Computed values

r2SCAN predicts that chlorine at the Σ9 (114)[1-10] symmetric tilt grain boundary in fcc iridium (most stable site, one solute atom per 1.25 nm²) has a shortest Cl-Ir distance from the solute of 2.38 Å, a Bader charge of the Cl solute of -0.33 e and a Voronoi volume of the Cl solute of 17.1 Å³.